formula & symmetry & theory & result \\
\hline
LiZnP & F-43m & DFT (r2SCAN) & root-mean-square displacement of Li along one axis at 298 K 0.114 Å; root-mean-square displacement of Zn along one axis at 298 K 0.090 Å; root-mean-square displacement of P along one axis at 298 K 0.076 Å \\
TaRu7 & No. 187 & DFT (r2SCAN) & root-mean-square displacement of Ta along one axis at 298 K 0.055 Å; root-mean-square displacement of Ru along one axis at 298 K 0.054 Å \\
Lu2GeO5 & No. 15 & DFT (r2SCAN) & root-mean-square displacement of Lu along one axis at 298 K 0.070 Å; root-mean-square displacement of Ge along one axis at 298 K 0.065 Å; root-mean-square displacement of O along one axis at 298 K 0.092 Å \\
GdScSi & I4/mmm & DFT (r2SCAN) & root-mean-square displacement of Gd along one axis at 298 K 0.080 Å; root-mean-square displacement of Sc along one axis at 298 K 0.089 Å; root-mean-square displacement of Si along one axis at 298 K 0.082 Å \\